Computed values

Within HSE06, a F interstitial defect complexed with a S atom occupying an O lattice site in quartz (SiO₂) in P3₂21, #154 (charge 0, spin 1/2, about C1 symmetry, nucleus: S with 1 Si at 2.09 Å, part of the defect and with the most spin) is found to have a ³³S quadrupolar coupling constant CQ of -39.4 MHz, a ηQ of 0.79, an atomic spin population (Voronoi partitioning) of 0.829 electrons, an integrated s spin density inside the atomic PAW sphere of 0.016 electrons, a l = 1 component of the spin population in the atom's PAW sphere of 0.514 electrons and a Nd↑ − Nd↓ in the atom's PAW sphere of 0.002 electrons.
Within HSE06, a S atom occupying an O lattice site complexed with a N atom occupying an O lattice site in monoclinic Ga₂O₃ (charge 0, spin 1/2, on the O site with 3 Ga at a mean 1.91 Å and the O site with 3 Ga at a mean 1.87 Å, about C1 symmetry, nucleus: S with 3 Ga at 2.19 to 2.28 Å, part of the defect, 3.21 Å from the atom with the most spin) (remark: this charge is never the stable one; the sign means little, as η is near 1) is found to have a ³³S quadrupolar coupling constant CQ of 7.66 MHz and a ηQ of 0.99.
Within PBEsol on HSE06 geometries, a P monovacancy complexed with a S atom occupying a P lattice site in zinc-blende InP (charge +1, spin 1/2, about C1 symmetry, nucleus: S with 3 In at 2.58 to 2.61 Å, part of the defect, 6.27 Å from the atom with the most spin) (remark: this charge is never the stable one) is found to have a ³³S quadrupolar coupling constant CQ of 7.44 MHz and an atomic spin population (Voronoi partitioning) of 0.021 electrons.
A S atom occupying a N lattice site complexed with a Li atom occupying an Al lattice site in 2H-AlN (charge 0, spin 1/2, about Cs symmetry, nucleus: S with 1 Li at 2.17 Å and 3 Al at 2.19 to 2.26 Å, part of the defect, 3.12 Å from the atom with the most spin) was studied in r2SCAN on HSE06 geometries, where its ³³S quadrupolar coupling constant CQ equals 6.32 MHz and its atomic spin population (Voronoi partitioning) equals 0.042 electrons.
A substitutional S impurity complexed with a substitutional N impurity in diamond cubic Si (charge 0, spin 1/2, about C3v symmetry, nucleus: S with 3 Si at 2.31 Å, part of the defect, 2.31 Å from the atom with the most spin) was studied in HSE06 (remark: the cell is far too small for this state; sensitive to the k-mesh), where its ³³S quadrupolar coupling constant CQ equals 25.7 MHz, its ηQ equals 0.00, its atomic spin population (Voronoi partitioning) equals 0.028 electrons, its integrated s spin density inside the atomic PAW sphere equals 0.024 electrons, its l = 1 component of the spin population in the atom's PAW sphere equals -0.006 electrons and its Nd↑ − Nd↓ in the atom's PAW sphere equals 0.002 electrons.
Ga on Ge's site next to S on Ge's site in diamond-cubic Ge in Fd-3m (at the measured lattice, charge 0, spin 1/2, about C3v symmetry, nucleus: S with 3 Ge at 2.48 to 2.49 Å and 1 Ga at 2.52 Å, part of the defect, 2.48 Å from the atom with the most spin) was studied in r2SCAN on HSE06 geometries (remark: the cell is far too small for this state; sensitive to the k-mesh), where its ³³S quadrupolar coupling constant CQ equals 9.20 MHz and its atomic spin population (Voronoi partitioning) equals 0.056 electrons.